Compound  System  Theory  Remark  Result
slab model of the antipolar orthorhombic Pbca ZrO2 (100) surface (free-standing, 6 cation layers)  indexed with a = 10.1 Å, b = 5.3 Å, c = 5.1 Å, 1 × (O → NH) per 27 Å² on each surface  HSE06 on r2SCAN+rVV10 geometries  this method missed its lab check; sensitive to the arrangement of H; the k-mesh can miss a band edge  ionization energy from the bulk VBM averaged over both surfaces 7.68 eV
unsupported 6-cation-layer (001) slab cleaved from ferroelectric o-HfO2 (Pca21)  polar c axis, -1.5% in-plane biaxial strain, unpassivated, face labels refer to the polarization before relaxation  r2SCAN+rVV10  not checked against measurements; the film left that phase as it relaxed, and what it became depends on the search; the k-mesh can miss a band edge  ionization potential E_vac − E_VBM at the positively polarized surface 7.58 eV; IP (P⁻ surface) 7.58 eV; electron affinity of the positive polar surface 3.36 eV; electron affinity E_vac − EC on the side with negative bound polarization charge 3.36 eV; computed energy band gap (counting any surface states) 4.2 eV